formula & symmetry & system & method & calculated widest DOS gap near the Fermi level E$_{F}$ [eV] & calculated HOMO-LUMO gap [eV] \\
\hline
ordered AlAs$_{0.5}$Sb$_{0.5}$ & R3m & Ga incorporated on the Al sublattice ($\mathrm{Ga_{Al}}$) (next to 1 As and 3 Sb), 1 in every 14 substituted & PBE & 0.470 & 0.470 \\
ordered Ge$_{1.5}$Si$_{1.5}$N$_{4}$ & R3 & C incorporated on the N sublattice ($\mathrm{C_{N}}$) (next to 2 Ge and 1 Si), 1 in every 16 substituted & WC & 1.670 & 0.823 \\